a regular Si-Si bond with added H and F near the interface of nitrided SiO2 on Si(001) (1.2 Å deep in Si, measured from interface 1) was studied in HISS (remark: one site in one model; shallow levels aren't counted), where its charge state of lowest formation energy over the whole Si band gap equals 0.00 e.